Simulation summary

Crystal; Symmetry; Case; Method; Remark; Result
zinc-blende InAs; F-43m; Cl on As's site, charge +2, no free-carrier scattering; HSE06 (partly with r2SCAN force constants) + T-matrix and Boltzmann transport; "the same calculation in r2SCAN missed its lab check on dopants that give free carriers; the defect's scattering is probably a little low"; "threshold defect concentration (lowering the lattice thermal conductivity at 300 K by 10%) 2e+18 cm⁻³; threshold defect concentration (lowering the lattice thermal conductivity at 300 K by 50%) 4.5e+19 cm⁻³"
indium gallium zinc oxide (ZnInGaO4); R3m; Be_In center, modelled as ordered, net defect charge -1 e, off-centre relaxation of Be, scattering by free carriers omitted, mean over directions; PBEsol (partly with r2SCAN force constants) + T-matrix and Boltzmann transport; "the same calculation in r2SCAN missed its lab check on dopants that give free carriers; the defect's scattering is probably a little low; the real, disordered material conducts heat much less well"; "threshold defect concentration (lowering the lattice thermal conductivity at 300 K by 10%) 4.3e+19 cm⁻³; threshold defect concentration (lowering the lattice thermal conductivity at 300 K by 50%) 8.3e+20 cm⁻³"
cubic indium oxide; -; Sb_In center, S6 site of the In sublattice, net charge +2, ignoring scattering by free electrons and holes; PBEsol (partly with r2SCAN force constants) + T-matrix and Boltzmann transport; "the same calculation in r2SCAN missed its lab check on dopants that give free carriers; the defect's scattering is probably a little low"; threshold defect concentration (lowering the lattice thermal conductivity at 300 K by 10%) 2.7e+20 cm⁻³
c-boron arsenide; -; Cl_As center, neutral defect with 2 unpaired electrons; HSE06 (partly with r2SCAN force constants) + T-matrix and Boltzmann transport; "the same calculation in r2SCAN missed its lab check; leaves out scattering by the defect's spin or reorientation; from a small supercell, whose images affect the defect strongly"; "threshold defect concentration (lowering the lattice thermal conductivity at 300 K by 10%) 4.4e+17 cm⁻³; threshold defect concentration (lowering the lattice thermal conductivity at 300 K by 50%) 4.5e+18 cm⁻³"
B3 aluminum arsenide; -; Sb_As center, electrically neutral; HSE06 (partly with r2SCAN force constants) + T-matrix and Boltzmann transport; the same calculation in r2SCAN missed its lab check; "threshold defect concentration (lowering the lattice thermal conductivity at 300 K by 10%) 7.5e+18 cm⁻³; threshold defect concentration (lowering the lattice thermal conductivity at 300 K by 50%) 1.1e+20 cm⁻³"
magnesium oxide (MgO); Fm-3m; Pt_Mg center, neutral defect with 2 unpaired electrons; PBEsol (partly with r2SCAN force constants) + T-matrix and Boltzmann transport; "the same calculation in r2SCAN missed its lab check; leaves out scattering by the defect's spin or reorientation"; "threshold defect concentration (lowering the lattice thermal conductivity at 300 K by 10%) 1.7e+19 cm⁻³; threshold defect concentration (lowering the lattice thermal conductivity at 300 K by 50%) 2.9e+20 cm⁻³"
wurtzite gallium nitride; P63mc; Sr_Ga center, charge state -1, free-carrier scattering neglected, directionally averaged; HSE06 (partly with r2SCAN force constants) + T-matrix and Boltzmann transport; "the same calculation in r2SCAN missed its lab check on dopants that give free carriers; the defect's scattering is probably a little low; from a small supercell, whose images affect the defect strongly"; "threshold defect concentration (lowering the lattice thermal conductivity at 300 K by 10%) 3.5e+18 cm⁻³; threshold defect concentration (lowering the lattice thermal conductivity at 300 K by 50%) 6.4e+19 cm⁻³"
4H-SiC; P63mc; Zn on Si's site, 4H polytype, hexagonal (h) Si site, charge -2, no free-carrier scattering, averaged over directions; PBEsol (partly with r2SCAN force constants) + T-matrix and Boltzmann transport; "the same calculation in r2SCAN missed its lab check on dopants that give free carriers; the defect's scattering is probably a little low; from a small supercell, whose images affect the defect strongly"; "threshold defect concentration (lowering the lattice thermal conductivity at 300 K by 10%) 2.5e+18 cm⁻³; threshold defect concentration (lowering the lattice thermal conductivity at 300 K by 50%) 7.1e+19 cm⁻³"
2H-aluminum nitride; -; Pb_Al center, charge state +1, free-carrier scattering neglected, directionally averaged; r2SCAN + T-matrix and Boltzmann transport; "this method missed its lab check on dopants that give free carriers; the defect's scattering is probably a little low"; "threshold defect concentration (lowering the lattice thermal conductivity at 300 K by 10%) 1.3e+18 cm⁻³; threshold defect concentration (lowering the lattice thermal conductivity at 300 K by 50%) 3.9e+19 cm⁻³"
alpha-alumina; R-3c; N_i center, charge state -3, free-carrier scattering neglected, directionally averaged; HSE06 (partly with r2SCAN force constants) + T-matrix and Boltzmann transport; "the same calculation in r2SCAN missed its lab check on dopants that give free carriers; the defect's scattering is probably a little low"; "threshold defect concentration (lowering the lattice thermal conductivity at 300 K by 10%) 2.3e+19 cm⁻³; threshold defect concentration (lowering the lattice thermal conductivity at 300 K by 50%) 4.1e+20 cm⁻³"
cubic diamond (carbon); -; Au_C center, neutral defect with 3 unpaired electrons; PBEsol (partly with r2SCAN force constants) + T-matrix and Boltzmann transport; "the same calculation in r2SCAN missed its lab check; leaves out scattering by the defect's spin or reorientation; from a small supercell, whose images affect the defect strongly"; "threshold defect concentration (lowering the lattice thermal conductivity at 300 K by 10%) 1.4e+18 cm⁻³; threshold defect concentration (lowering the lattice thermal conductivity at 300 K by 50%) 1.9e+19 cm⁻³"
alpha-gallium oxide; R-3c; Hf_Ga center, charge state +1, free-carrier scattering neglected, directionally averaged; HSE06 (partly with r2SCAN force constants) + T-matrix and Boltzmann transport; "the same calculation in r2SCAN missed its lab check on dopants that give free carriers; the defect's scattering is probably a little low"; threshold defect concentration (lowering the lattice thermal conductivity at 300 K by 10%) 6.3e+19 cm⁻³
zincblende Ge0.5Si0.5; -; Pb_Ge center, ordered cell, neutral defect; r2SCAN + T-matrix and Boltzmann transport; "this method missed its lab check; the real, disordered material conducts heat much less well"; "threshold defect concentration (lowering the lattice thermal conductivity at 300 K by 10%) 8.7e+17 cm⁻³; threshold defect concentration (lowering the lattice thermal conductivity at 300 K by 50%) 3.1e+19 cm⁻³"
zinc-blende GaP; F-43m; Mg on Ga's site, charge -1, no free-carrier scattering; HSE06 (partly with r2SCAN force constants) + T-matrix and Boltzmann transport; "the same calculation in r2SCAN missed its lab check on dopants that give free carriers; the defect's scattering is probably a little low"; "threshold defect concentration (lowering the lattice thermal conductivity at 300 K by 10%) 1e+19 cm⁻³; threshold defect concentration (lowering the lattice thermal conductivity at 300 K by 50%) 1.3e+20 cm⁻³"
diamond-cubic germanium; Fd-3m; Ga_Ge center, defect charge -1, carrier-phonon scattering not included; PBEsol (partly with r2SCAN force constants) + T-matrix and Boltzmann transport; "the same calculation in r2SCAN missed its lab check on dopants that give free carriers; the host's gap nearly or wholly closes in this functional"; threshold defect concentration (lowering the lattice thermal conductivity at 300 K by 10%) 1.9e+20 cm⁻³
β-Si3N4; P63/m; Fe on Si's site, charge -2, 4 unpaired electrons, no free-carrier scattering, averaged over directions; PBEsol (partly with r2SCAN force constants) + T-matrix and Boltzmann transport; "the same calculation in r2SCAN missed its lab check on dopants that give free carriers; the defect's scattering is probably a little low; leaves out scattering by the defect's spin or reorientation; may not be converged in the phonon mesh; this method makes the pure crystal's conductivity far too high; a defect's relative effect may be much too large; sensitive to a small gap between the defect's levels"; "threshold defect concentration (lowering the lattice thermal conductivity at 300 K by 10%) 2.9e+18 cm⁻³; threshold defect concentration (lowering the lattice thermal conductivity at 300 K by 50%) 4.3e+19 cm⁻³"
ZB gallium arsenide; -; Mn_Ga center, charge state -1, 5 unpaired electrons, free-carrier scattering neglected; HSE06 (partly with r2SCAN force constants) + T-matrix and Boltzmann transport; "the same calculation in r2SCAN missed its lab check on dopants that give free carriers; the defect's scattering is probably a little low; leaves out scattering by the defect's spin or reorientation"; "threshold defect concentration (lowering the lattice thermal conductivity at 300 K by 10%) 2.1e+19 cm⁻³; threshold defect concentration (lowering the lattice thermal conductivity at 300 K by 50%) 3.6e+20 cm⁻³"
wurtzite beryllium oxide; -; C_Be center, charge state +2, free-carrier scattering neglected, directionally averaged; r2SCAN + T-matrix and Boltzmann transport; "this method missed its lab check on dopants that give free carriers; the defect's scattering is probably a little low"; "threshold defect concentration (lowering the lattice thermal conductivity at 300 K by 10%) 6.5e+18 cm⁻³; threshold defect concentration (lowering the lattice thermal conductivity at 300 K by 50%) 9.9e+19 cm⁻³"
silicon-I; -; Er_Si center, charge state -1, off-center Er, free-carrier scattering neglected; HSE06 (partly with r2SCAN force constants) + T-matrix and Boltzmann transport; "the same calculation in r2SCAN missed its lab check on dopants that give free carriers; from a small supercell, whose images affect the defect strongly; rough, as an atom is too loosely held to be harmonic"; "threshold defect concentration (lowering the lattice thermal conductivity at 300 K by 10%) 4.4e+17 cm⁻³; threshold defect concentration (lowering the lattice thermal conductivity at 300 K by 50%) 1.6e+19 cm⁻³"
c-BN; -; Zn on B's site, charge -1, no free-carrier scattering; HSE06 (partly with r2SCAN force constants) + T-matrix and Boltzmann transport; "the same calculation in r2SCAN missed its lab check on dopants that give free carriers; the defect's scattering is probably a little low"; "threshold defect concentration (lowering the lattice thermal conductivity at 300 K by 10%) 3.1e+18 cm⁻³; threshold defect concentration (lowering the lattice thermal conductivity at 300 K by 50%) 6.1e+19 cm⁻³"
zincblende indium phosphide; F-43m; In vacancy, defect charge -3, carrier-phonon scattering not included; HSE06 (partly with r2SCAN force constants) + T-matrix and Boltzmann transport; "the same calculation in r2SCAN missed its lab check on dopants that give free carriers; the defect's scattering is probably a little low; the change in the bonds probably reaches beyond the atoms calculated; from a small supercell, whose images affect the defect strongly; a lower structure may have been missed; this charge state may not be the stable one"; "threshold defect concentration (lowering the lattice thermal conductivity at 300 K by 10%) 9.4e+17 cm⁻³; threshold defect concentration (lowering the lattice thermal conductivity at 300 K by 50%) 1.4e+19 cm⁻³"